Computed values

r2SCAN+rVV10 predicts that the reaction HfCp(NMe2)3 → C11H22HfN3* + H* (by C-H scission; HfCp(NMe2)3 = (cyclopentadienyl)tris(dimethylamido)hafnium) at a full inhibitor layer of pyridine (bound by pyridine → pyridine*; 2.5 per nm²) on clean (0001) facet of Ru (1.57 nm² periodic slab model) (remark: not checked against measurements; a product has no bond to the surface, and might desorb) has an E(adsorbed products) − E(separated reactants) of -0.09 eV. rev-vdW-DF2 predicts that the loss of one H atom from adsorbed (CH3)2NNH2 to the Mo(110) surface, leaving CH3N(CH2)NH2* and H* (remark: not checked against measurements) has an energy of reaction with all species adsorbed separately of -0.79 eV.